Simulation summary

compound  space group  theory  remark  result
Al6WO12  R-3  r2SCAN  -  atomic volume 9.0 A^3/atom
ordered Sn0.5Ge0.3Si0.2  R3m  r2SCAN  -  E_f 0.16 eV/atom
V3Rh2Pt  P4/mmm  SevenNet-0 (machine-learned potential)  -  minimum optical phonon frequency ω_min at the Γ point (imaginary modes negative) 63.61 1/cm
ordered Sc0.25Ga0.25Al0.5N  P3m1  PBEsol  without LO-TO splitting  highest-frequency Γ mode without LO–TO splitting 760 1/cm
Zr2TiSn  P4/mmm  PBEsol  doubtful: the cell and its end members may not have kept one structure  energy of mixing ΔE_mix (reference states: Ti3Sn and Zr3Sn, both in space group Pm-3m) 15.63 meV/atom
Au2Cu3  R-3m  EAM (force field)  -  c44 26.20 GPa; Poisson's ratio from the Hill-averaged bulk and shear moduli 0.374; longitudinal wave velocity of the polycrystalline aggregate 3.701 km s⁻¹; transverse elastic wave velocity in the polycrystal 1.659 km s⁻¹; θD from elastic constants 226.8 K
Ir3Si  I4/mcm  r2SCAN  -  DOS near EF (about ±0.2 eV) 0.514 states/eV per atom
ordered Ge0.25Si0.75O2  C2/m  revTPSS  -  calculated Eg^dir 4.233 eV